Calculated properties

formula & symmetry & case & theory & remark & result \\
\hline
4H-CSi & - & fluorine substituting for carbon adjacent to scandium substituting for silicon, 4H polytype, charge -1, C1 symmetry, atom: the defect's F, with 1 Si and 1 Sc as neighbours & r2SCAN meta-GGA & - & single-atom (Einstein) wavenumber (stiffest axis, with all other atoms held) 745 cm-1; single-atom (Einstein) wavenumber (middle axis, with all other atoms held) 267 cm-1; single-atom (Einstein) wavenumber (softest axis, with all other atoms held) 172 cm-1 \\
beta-Ga2O3 & - & carbon substituting for oxygen adjacent to lithium substituting for gallium, charge +2, at a 6-fold site of Ga, 3-fold site of O and a 4-fold site of O, C1 symmetry, atom: the defect's Li, with 4 O and 1 C as neighbours & r2SCAN meta-GGA & the structure may be metastable in r2SCAN & single-atom (Einstein) wavenumber (stiffest axis, with all other atoms held) 583 cm-1; single-atom (Einstein) wavenumber (middle axis, with all other atoms held) 549 cm-1; single-atom (Einstein) wavenumber (softest axis, with all other atoms held) 332 cm-1 \\
BN & F-43m & O on N's site next to S on N's site, charge 0, Cs symmetry, atom: the defect's O, with 3 B as neighbours & RPBE at r2SCAN's lattice & - & single-atom (Einstein) wavenumber (stiffest axis, with all other atoms held) 805 cm-1 \\
wurtzite AlN & - & hafnium substituting for aluminum adjacent to oxygen substituting for nitrogen, charge -2, C1 symmetry, atom: the defect's O, with 3 Al and 1 Hf as neighbours & HSE06 at r2SCAN's lattice & - & single-atom (Einstein) wavenumber (stiffest axis, with all other atoms held, 72-site cell, one k-point) 667 cm-1 \\